Within HSE06, a C atom occupying an O lattice site next to a Hf atom occupying an Al lattice site (C_O–Hf_Al) in alpha-Al2O3 (charge 0, spin 1/2, about C1 symmetry, nucleus: O with 4 Al at 1.85 to 2.01 Å, 2.67 Å from the atom with the most spin) is found to have a net p spin on the atom (in its PAW sphere) of 0.022 electrons.
Within HSE06, La on Zr's site next to Y on Zr's site in HfZrO4 in Pc (polar orthorhombic phase, Hf and Zr in alternate (001) planes, charge -1, spin 1/2, about C1 symmetry, nucleus: O with 1 Hf at 2.06 Å, 1 O at 2.12 Å, 1 Y at 2.23 Å and 1 La at 2.29 Å, with the most spin) (remark: this charge is never the stable one) is found to have a net p spin on the atom (in its PAW sphere) of 0.476 electrons.
A N antisite on the Ga site (N_Ga) in hexagonal GaN (charge -2, spin 1, about C1 symmetry, nucleus: N with 1 N at 1.27 Å and 1 Ga at 1.91 Å, part of the defect and with the most spin) was studied in HSE06 (remark: the state is in doubt; the ground state is unsure), where its net p spin on the atom (in its PAW sphere) equals 0.718 electrons.
A N atom occupying an O lattice site next to H at an interstitial site (N_O–H_i) in orthorhombic HfO2 in Pca21, no. 29 (charge +1, spin 1/2, on the O site with 3 Hf at a mean 2.10 Å, about C1 symmetry, nucleus: O with 4 Hf at 2.12 to 2.31 Å, 2.56 Å from the atom with the most spin) was studied in HSE06 (remark: this charge is never the stable one; the electron may be partly the host's own), where its net p spin on the atom (in its PAW sphere) equals 0.025 electrons.
Within HSE06, a N atom occupying an O lattice site next to F at an interstitial site (N_O–F_i) in m-ZrO2 (charge -1, spin 1/2, on the O site with 3 Zr at a mean 2.09 Å, about C1 symmetry, nucleus: O with 4 Zr at 2.13 to 2.33 Å, 2.67 Å from the atom with the most spin) (remark: this charge is never the stable one) is found to have a net p spin on the atom (in its PAW sphere) of 0.018 electrons.